First-principles data

At the r²SCAN+rVV10 level, an adatom of C on free-standing monolayer 1T-SnS2 (remark: the same atoms are lower as another defect; such values missed their lab check) shows a (+2/+1) charge transition level above the VBM of 0.24 eV, a (+2/+1) charge transition level below the CBM of 1.71 eV, an ε(+2/+1) vs. vacuum of -6.87 eV, a (+1/0) charge transition level above the VBM of 1.07 eV, a (+1/0) charge transition level below the CBM of 0.88 eV and an ε(+1/0) vs. vacuum of -6.04 eV.